First-principles data

| crystal | system | method | remark | result |
|---|---|---|---|---|
| Si | Hf in an interstitial position (Hf(i)), charge +2, spin 1, about C3v symmetry, nucleus: Si with 4 Si at 2.34 to 2.45 Å and 1 Hf at 2.85 Å, 2.85 Å from the atom with the most spin, mean of 3 alike | HSE06 | the ground state is unsure | site spin magnetisation (Voronoi-cell integration) 0.125 electrons; s-projected spin magnetization within the atom's PAW sphere 0.002 electrons; l = 1 component of the spin population in the atom's PAW sphere 0.039 electrons; N_d↑ − N_d↓ in the atom's PAW sphere 0.001 electrons |
| 4H-SiC | Fe in an interstitial position (Fe(i)), 4H polytype, charge 0, spin 1, about C3v symmetry, nucleus: C with 4 Si at 1.81 to 1.96 Å and 1 Fe at 2.05 Å, 2.05 Å from the atom with the most spin, mean of 3 alike | r2SCAN on HSE06 geometries | - | site spin magnetisation (Voronoi-cell integration) 0.017 electrons |